Compound & Case & Method & Remark & Relative energy of the initial state (zero: separated neutral site and H2O gas molecule) [eV] & Final-state energy on the reaction path, measured from the unreacted neutral site and isolated H2O [eV] \\
\hline
regular near-interface Si–Si bond in SiO2/Si0.75Ge0.25(001) (Si0.75Ge0.25 pseudomorphic to Si) & 1.5 Å into the Si0.75Ge0.25 from interface 1, total charge 0, reaction: Si-Si + H2O → Si-OH + H-Si & RPBE & one path at one site in one model; not checked against measurements & 0.49 & 0.65 \\